Simulation summary

[r²SCAN molecular dynamics] β-Si3N4(0001) with 6.0 NH2 and 6.0 NH groups per nm², Cl-substituted at 4.0 NH2 sites per nm², one impact of a neutral 25 eV Ar atom, normal incidence, impact parameter 1.45 Å to Cl (0.3 Å above the top) and 1.65 Å to H (0.8 Å below the top), slab at 0 K (remark: one trajectory, not a mean): maximum N recoil energy in the slab = 4.09 eV, maximum H recoil energy in the slab = 0.79 eV, maximum Cl recoil energy in the slab = 6.13 eV